{"compound": "LaNdRhIrO6", "space_group": "R3, rhombohedral", "method": "Boltzmann equation in r2SCAN", "mean relative phonon linewidth at 300 K (BTE, r2SCAN) [%]": 35.13}